## CoNiPdInSb (space group Pmc21), (2+2) SL
r2SCAN results
remark: doubtful
largest spin moment on one atom: 0.789 μB

## Rb2MnBr4 (space group I4/mmm)
PBEsol+SOC results
remark: not the ground state
largest spin moment on one atom: 4.395 μB
largest orbital moment on one atom, in size: 0.008 μB

## Li2MnBr4 (space group Cmmm)
r2SCAN results
largest spin moment on one atom: 4.612 μB
orbital moment of the most magnetic element: 0.006 μB

## CrSCl, sheet, two layers, turned 180°, Cl over Cl
LAK results
largest spin moment on one atom: 3.092 μB